DFT results

r2SCANh run on MgPtBi (F-43m, No. 216) finished: net magnetization = 0.00 Bohr magnetons per atom
r2SCAN+rVV10 run on La3CuSn2 (Pnma, No. 62) finished: net magnetization = 0.32 Bohr magnetons per atom
HSE06 run on MgSbF5 (Pnma) finished: net magnetization = 0.00 Bohr magnetons per atom
r2SCAN run on Ni5Sn (C2/m, No. 12) (remark: the magnetic order is undecided) finished: net magnetization = 0.29 Bohr magnetons per atom